1. InGaZnO4 (amorphous, low density, 5.24 g/cm³), Ga atom (bonded to 4 O; to 5 O without the defect; 2.60 Å from the defect) at an O vacancy holding one H (charge -1; as H on metal; the missing O was bonded to 1 In, 2 Ga and 1 Zn; nearest metals Zn at 1.6 Å, In at 2.0 Å, Ga at 2.3 Å, In at 3.2 Å and Ga at 3.4 Å): r2SCAN meta-GGA (remark: not checked against measurements; a learned potential made the glass; it may ionize in a larger cell; metals trap two of the electrons, and in HSE06 such forms are almost never as stable as charge +1; without the cell's charged background, about 0.2 eV higher per unit of positive charge; with the core hole its sign may differ) initial-state contribution to the Ga 1s binding energy shift from the average over Ga atoms in the defect-free film -0.06 eV, Ga 1s binding energy shift in the initial-state approximation, relative to the same atom without the defect 0.03 eV
2. Si(110)/SiO2 system, Si dangling bond (backed by three Si, a centre of the Pb family) near the interface, 0.7 Å into the Si from interface 2, total charge 0, reaction: Si• + H2 → Si-H + H: LC-ωPBE + transition-state theory with a kT/h prefactor (remark: one path at one site in one model; the bonds that change differ from those named; the released atom ends up bonded, not free; the same calculation in HSE06 missed its lab check) log10 of the zero-point-energy-corrected forward reaction frequency in Hz (s⁻¹) at 125 °C 1.3, log10 of the zero-point-energy-corrected forward reaction frequency in Hz (s⁻¹) at 400 °C 6.3, base-10 logarithm of the reverse rate constant (s⁻¹) including zero-point energy at 125 °C 8.0, base-10 logarithm of the reverse rate constant (s⁻¹) including zero-point energy at 400 °C 10.2